Computed values

Within GGA-PBEsol, Rh3La (R-3m, No. 166) (+1% uniaxial strain along [11-20]) is found to have an average DOS within approximately ±0.4 eV of the Fermi level of 0.944 states/eV per atom, a strain energy of 0.035 meV per atom and an axial stress under uniaxial loading (tensile positive) of 0.956 GPa.
Within r²SCAN, TaTi2VO8 (Pmmm) (on the lattice of TaTi2NbO8) is found to have an average DOS within approximately ±0.4 eV of the Fermi level of 0.318 states/eV per atom, a spin polarization around the Fermi energy of 70.71 % and a highest spin moment of any atom of 1.632 μ_B.
Within LDA, Sn2Nb (Fddd, No. 70) (+2.4% uniaxial strain along [001]) is found to have an average DOS within approximately ±0.4 eV of the Fermi level of 0.542 states/eV per atom.
NiPd2B3 (Cmcm, No. 63) was studied in GGA-PBE, where its average DOS within approximately ±0.4 eV of the Fermi level equals 0.323 states/eV per atom.
HfSi7C4Ge4 (P3m1, No. 156) was studied in LDA, where its average DOS within approximately ±0.4 eV of the Fermi level equals 0.295 states/eV per atom.
Within AM05, Ga5In5PtLa2 (I-4m2, No. 119) is found to have an average DOS within approximately ±0.4 eV of the Fermi level of 0.362 states/eV per atom.
AlSc4YN6 (P4mm, No. 99) was studied in GGA-PBE, where its average DOS within approximately ±0.4 eV of the Fermi level equals 0.033 states/eV per atom.
Within GGA-PBEsol, Al2CuO4 (Fd-3m, No. 227) (remark: doubtful) is found to have an average DOS within approximately ±0.4 eV of the Fermi level of 0.448 states/eV per atom and a spin polarization around the Fermi energy of -76.07 %.
Within r²SCAN, Ge2SbInTe5 (P3m1) (+1.2% biaxial strain in the (0001) plane) is found to have an average DOS within approximately ±0.4 eV of the Fermi level of 0.227 states/eV per atom.
PdPtCo2 (Cmmm, No. 65) (no spin) was studied in GGA-PBEsol, where its average DOS within approximately ±0.4 eV of the Fermi level equals 2.307 states/eV per atom.
Within MS2, an isolated sheet of AgF2 is found to have an average DOS within approximately ±0.4 eV of the Fermi level of 0.593 states/eV per atom.
Within PBE+D3(BJ), WMo2NbS8 (Imm2, No. 44) (remark: doubtful) is found to have an average DOS within approximately ±0.4 eV of the Fermi level of 0.230 states/eV per atom.
Within GGA-PBE, Zn2Pb (P63/mmc, No. 194) (remark: doubtful) is found to have an average DOS within approximately ±0.4 eV of the Fermi level of 0.309 states/eV per atom.
Within LDA, Tl5Bi3 (I4/mcm) (-0.75% uniaxial strain along [100]) is found to have an average DOS within approximately ±0.4 eV of the Fermi level of 0.518 states/eV per atom, a strain energy of 0.113 meV per atom and an axial stress under uniaxial loading (tensile positive) of -0.148 GPa.
Within LDA, Co6TaGe6 (P6/mmm, No. 191) is found to have an average DOS within approximately ±0.4 eV of the Fermi level of 0.724 states/eV per atom.
Within r2SCAN+rVV10, AsAl3B2N6 (P3m1, No. 156) (remark: doubtful) is found to have an average DOS within approximately ±0.4 eV of the Fermi level of 0.228 states/eV per atom.